TaNb₆WC₄ in P3m1, at 8 GPa
functional: DFT-PBEsol
volume: 13.2 Å³/atom